Simulation summary

Ga2AlBAs4 [Cm], (010) facet, 9.6 Å thick layer
functional: HISS
EA: 4.20 eV

MgPb3S2Se2 [R3m], (11-20) facet, 10.3 Å thick layer
functional: HISS+SOC
EA: 4.20 eV

ordered Mg0.5Cd0.5S [R3m], (11-20) facet, 4.1 Å thick layer
functional: TASK
EA: 2.29 eV

RbVBr3 [P6_3/mmc], (10-10) facet, 19.0 Å thick layer
functional: HSEsol
EA: 1.53 eV

AsSeCl [P3m1], sheet, 1 layer
functional: mTASK
remark: doubtful
EA: 3.32 eV

Te2O3F2 [P-1], sheet, layer count 2
functional: optB88-vdW
EA: 3.80 eV

Al2C [P63/mmc], (11-20) surface, 9.3 Å film
functional: rVV10
EA: 4.20 eV

calcium orthostannate [Pbam], (100) facet, 8.6 Å thick layer
functional: DFT (PBEsol)
EA: 3.87 eV

orthorhombic gadolinium aluminate, (100) facet, 8.0 Å thick layer
functional: r2SCAN meta-GGA
EA: 2.58 eV

ordered Mg0.2Zn0.8S0.8Te0.2 [R3m], (11-20) facet, 7.9 Å thick layer
functional: DFT-LDA
EA: 3.87 eV

ZnAlPS, (11-20) film, about 13 Å thick (on the ordered crystal's own axes), with Sb for the outermost P
functional: r2SCAN meta-GGA
EA: 3.82 eV

ordered In0.2Ga0.8As0.8Sb0.2 [Cm], (010) facet, 8.2 Å thick layer
functional: HSE06 hybrid DFT
EA: 3.69 eV

Mg2AgAlS4 [I-42m], (100) facet, 14.2 Å thick layer
functional: HSE12s
EA: 4.47 eV

W2SnS4Se2, sheet
functional: DFT-LDA
remark: doubtful
EA: 5.35 eV

CdHg2Zn2Se5 [R3m], (11-20) surface, 6.3 Å film
functional: HISS
EA: 3.98 eV

AgAsO3 [C2/m], (110) surface, 4.1 Å film
functional: HISS
EA: 3.80 eV